Computed values

crystal & system & method & remark & result \\
\hline
Li-Al codoped zincblende ZnO with 25% and 25% of the cations replaced, respectively & no applied stress, one SQS realization with cell contents Zn$_{24}$Li$_{12}$Al$_{12}$O$_{48}$ & r2SCAN+rVV10 & the same calculation in HSE06 missed its lab check & calculated band gap (counting any defect levels) 1.83 eV \\
antipolar Pbca polymorph of ZrO$_{2}$ containing 3.12% scandium in its cation sublattice and 1.56% hydrogen in its anion sublattice & no applied stress, one SQS realization with cell contents Zr$_{31}$ScO$_{63}$H & HSE06 on r2SCAN+rVV10 geometries & not checked against measurements & calculated band gap (counting any defect levels) 5.35 eV \\
zinc and silicon co-doped Al$_{0.67}$Sc$_{0.33}$N, hexagonal BN-like polymorph with planarity enforced, 4.17% and 4.17% of cation sites respectively & no applied stress, one SQS realization with cell contents Al$_{28}$Sc$_{16}$Si$_{2}$Zn$_{2}$N$_{48}$ & LDA & the same calculation in HSE06 missed its lab check & calculated band gap (counting any defect levels) 1.57 eV \\
anatase TiO2 with 1 In for Ti and 1 interstitial Li in 16 formula units & lowest arrangement found, stress-free, space group Pm & HSE06 on r2SCAN+rVV10 geometries & not checked against measurements; functionals give different space groups & calculated band gap 3.59 eV \\
zinc and hafnium co-doped AlN, hexagonal BN-like polymorph with planarity enforced, 8.33% and 8.33% of cation sites respectively & wz (0001) in-plane lattice, ε$_{∥}$ = -3%, 1 SQS, Al$_{40}$Zn$_{4}$Hf$_{4}$N$_{48}$ & HSE06 on r2SCAN+rVV10 geometries & this method missed its lab check & calculated band gap (counting any defect levels) 3.40 eV \\
antipolar orthorhombic (Pbca) Hf0.5Zr0.5O2 with Sr on 3.12% of the cation sites and compensating vacancies on 1.56% of the O sites & clamped to the polar phase's (111) plane at -2% biaxial strain, in its own lowest orientation, one quasi-random Zr16Hf15SrO63 cell & LDA & not checked against measurements & calculated band gap (counting any defect levels) 3.96 eV \\
monoclinic (P21/c) HfO2 with Mg on 3.12% of the cation sites and Mo on 3.12% of the cation sites & stress-free, one quasi-random Hf30MgMoO64 cell & r2SCAN & not checked against measurements & calculated band gap (counting any defect levels) 1.88 eV \\
antipolar orthorhombic (Pbca) HfO$_{2}$ doped with 6.25 cat.% Pr, charge-compensated by oxygen vacancies on 1.56% of the O sites & no applied stress, one SQS realization with cell contents Hf$_{30}$Pr$_{2}$O$_{63}$ & HSE06 on r2SCAN+rVV10 geometries & not checked against measurements; 4f levels left out & calculated band gap (counting any defect levels) 5.70 eV \\
antipolar orthorhombic (Pbca) Hf0.5Zr0.5O2 with Ba on 3.12% of the cation sites and compensating vacancies on 1.56% of the O sites & clamped to the polar phase's (001) plane at +3% biaxial strain, in its own lowest orientation, one quasi-random Zr16Hf15BaO63 cell & LDA & not checked against measurements & calculated band gap (counting any defect levels) 3.78 eV \\
Pca2₁ Hf$_{0.5}$Zr$_{0.5}$O$_{2}$ with 6.25% Gd on cation sites, compensated by vacancies on 1.56% of O sites & epitaxial constraint: polar phase (001), biaxial strain +2%, orientation of lowest energy for this phase, 1 SQS, Hf$_{15}$Zr$_{15}$Gd$_{2}$O$_{63}$ & HSE06 on r2SCAN+rVV10 geometries & not checked against measurements; 4f levels left out & calculated band gap (counting any defect levels) 4.92 eV \\
Ca-Si codoped zincblende Al$_{0.75}$Sc$_{0.25}$N with 4.17% and 4.17% of the cations replaced, respectively & no applied stress, one SQS realization with cell contents Al$_{32}$Sc$_{12}$Si$_{2}$Ca$_{2}$N$_{48}$ & PBEsol & the same calculation in HSE06 missed its lab check & calculated band gap (counting any defect levels) 2.37 eV \\
Zn$_{0.67}$Mg$_{0.33}$O, layered hexagonal, buckling suppressed by constraint, Ca dopant on 8.33% of cation sites & no applied stress, one SQS realization with cell contents Zn$_{28}$Mg$_{16}$Ca$_{4}$O$_{48}$ & LDA & the same calculation in HSE06 missed its lab check & calculated band gap (counting any defect levels) 1.58 eV \\
Mg/Zr co-substituted wurtzite Al$_{0.75}$Sc$_{0.25}$N with cation-site fractions of 2.08% Mg and 2.08% Zr & no applied stress, one SQS realization with cell contents Al$_{34}$Sc$_{12}$ZrMgN$_{48}$ & HSE06 on r2SCAN+rVV10 geometries & this method missed its lab check & calculated band gap (counting any defect levels) 4.71 eV \\
AbbA BccB stacking of GaSe-type In$_{2}$SeTe (Te-In-In-Se from the bottom) on GaSe-type In$_{2}$SeTe (Se-In-In-Te from the bottom) & stacking sequence read from the bottom up, capital letters denote anions & LDA & not checked against measurements & calculated band gap 0.79 eV \\
polar orthorhombic (Pca21) Hf0.5Zr0.5O2 with N on 3.12% of the anion sites and F on 3.12% of the anion sites & stress-free, one quasi-random Hf16Zr16O60N2F2 cell, uniform polarization reversal with oxygen crossing the cation planes, through Pbcm & HSE06 on r2SCAN+rVV10 geometries & - & calculated band gap (at the transition state) 5.06 eV \\
ZrO$_{2}$ (polar orthorhombic, No. 29) doped with Ba and Nb on 6.25% and 12.5% of the cation sites respectively & zero pressure, single Zr$_{26}$Nb$_{4}$Ba$_{2}$O$_{64}$ SQS realization, uniform (no nucleation or domain walls) switching via Pbcm with through-plane O displacement past the cations & HSE06 on r2SCAN+rVV10 geometries & - & calculated band gap (at the transition state) 4.30 eV \\